DFT results

According to DFT (r2SCAN), Bi7SbO12 in P1 has a density of 8.61 g/cm³, an energy relative to competing phases of 27 meV atom⁻¹ and a cohesive energy of 3.89 eV per atom.
According to DFT (r2SCAN), Sr3Ag2As3 in C2/c has a density of 5.42 g/cm³, an energy relative to competing phases of 50 meV atom⁻¹, a cohesive energy of 3.43 eV per atom and a DOS at the Fermi level of 0.31 per eV per atom.
According to DFT (r2SCAN), HfZr2C3 in Immm has a calculated E_g of 0.00 eV.
According to r²SCAN+U, scaled to measurement, SrMgB2O5 in P2_1 has a Mn²⁺ emission energy (r2SCAN+U) of 1.88 eV.
According to r²SCAN+U, Fe3(BO3)2 in Pnnm has a density of 4.33 g/cm³ and an energy relative to competing phases of 5 meV atom⁻¹.
According to DFT (r2SCAN), Li7Ba6Cu3MgGe4Si2S24 in P1 has a B_0 of 43 GPa.
According to DFT (r2SCAN), CsSc4FeOsTe2 in P4/mmm has a shear modulus μ of 27 GPa and an E of 67 GPa.
According to r²SCAN+rVV10, Mg3Nb6O11 in P-3m1 has a magnetic moment per atom of 0.00 Bohr magnetons per atom.
At the hybrid DFT (HSE06) level, Cs13LiMgGe16 in P2_1/c shows a calculated minimum direct band gap of 1.86 eV and a calculated electronic band gap E_g with SOC included of 1.79 eV.
According to DFT (r2SCAN), the (13-1) surface of WSi2 in C2/c has a surface energy of 2.09 J/m2.
At the DFT (r2SCAN) level, CaRh3As2 in C2/m shows a ΔE_f of -0.81 eV per atom.
According to hybrid DFT (HSE06), AlV3O6 in R-3 has a calculated E_g of 3.14 eV.
According to hybrid DFT (HSE06), Si3C5 in I-42m has a calculated E_g of 2.13 eV.
According to DFT (r2SCAN), CsHf2N3 in P6_3/mmc has a ΔE_f of -1.47 eV per atom.
At the DD-r²SCANH with spin-orbit coupling level, Zn2Ti3O8 in P6_3mc shows a calculated E_g of 4.51 eV.
According to hybrid DFT (HSE06), Ca15CdIn31AlO64 in R3m has a calculated E_g of 3.31 eV.